DFT results

With r2SCAN+rVV10, we obtain for Ca<sub>2</sub>F<sub>6</sub>Sr (Immm) a ΔH<sub>f</sub> of -4.29 eV per atom. Calculations on Ge<sub>2</sub>InLi<sub>3</sub>Zn (R3m) with HSE06 yield a calculated lowest direct bandgap of 0.36 eV. With PBE, we obtain for Cs4PTe (P-3m1) a mass density of 3.73 g/cc, an E<sub>coh</sub> of 2.08 eV per atom and a DOS at E<sub>F</sub> of 0.09 per eV per atom. Calculations on AsTe<sub>2</sub>Zr<sub>2</sub> (R-3m) with r2SCAN+rVV10 yield a net magnetization of 0.00 Bohr magnetons per atom.